First-principles data

Within DFT-HSE06, a (103)-oriented surface of AgCuCdSiS4 in I-4 (outermost layer Ag, subsurface S, from the bulk band edges) is found to have an E_vac − E_VBM of 6.07 eV.
A (100)-oriented surface of orthorhombic magnesium germanium nitride in Pna21 (outermost layer N, subsurface MgGeN, from the bulk band edges) was studied in DFT-HSE06, where its E_vac − E_VBM equals 6.29 eV.
Within DFT-r2SCAN, the (110) surface of YAgHfS4 in Imma (ending in half a plane of Ag over S, from the bulk band edges) is found to have an E_vac − E_VBM of 5.47 eV.
Within DFT-HSE06, a (001)-oriented surface of Sn2H3CPO3Cl2 in P-1 (outermost layer Sn, subsurface Cl, from the bulk band edges) is found to have an E_vac − E_VBM of 6.43 eV.